low-density amorphous structure of InGaZnO4 at 5.24 grams per cubic centimetre, Zn atom (bonded to 4 O; 3.17 Å from the defect) at an O vacancy holding one H (charge -1; as H on metal; the missing O was bonded to 1 In, 1 Ga and 1 Zn; nearest metals In at 1.5 Å, Ga at 1.7 Å, Zn at 1.9 Å, Zn at 3.4 Å and Zn at 3.4 Å)
functional: HSE06 on r2SCAN geometries
remark: such values missed their lab check; a learned potential made the glass; metals trap two of the electrons, and in HSE06 such forms are almost never as stable as charge +1
⁶⁷Zn quadrupolar coupling constant C_Q: -13.3 MHz